Computed values

compound, system, functional, remark, result
amorphous InGaZnO4 generated with a cooling rate of 3 K/ps, "Ga atom (neighbours O at 1.87, 1.90 and 1.92 Å; H at 1.53 Å; nearest metal Ga at 2.96 Å; 1.53 Å from the defect) at an O vacancy holding one H (charge -1; as H on metal; the missing O was bonded to 3 Ga; nearest metals Ga at 1.9 Å, Ga at 2.4 Å, Ga at 2.5 Å, Ga at 2.7 Å and Zn at 3.4 Å)", LAK ΔSCF on r2SCAN geometries, "not checked against measurements; a learned potential made the glass; it may ionize in a larger cell; metals trap two of the electrons, and in HSE06 such forms are almost never as stable as charge +1; without the cell's charged background, about 0.2 eV higher per unit of positive charge", "Ga 2p chemical shift in binding energy, referenced to the average of all Ga sites in the defect-free film 0.09 eV"
butanal adsorbed on α-cristobalite SiO2(101) with 4.9 single silanols per nm², "coverage 0.61 per nm², intact", r2SCAN+rVV10, "at best metastable, as a reacted form is lower in r2SCAN+rVV10", "minimum H-bond length, surface O-H···O (H···acceptor distance) 1.73 Å; largest change in C–O bond distance upon adsorption 0.015 Å; maximum change in C–C bond length upon adsorption -0.013 Å; largest change in C–H bond distance upon adsorption -0.013 Å"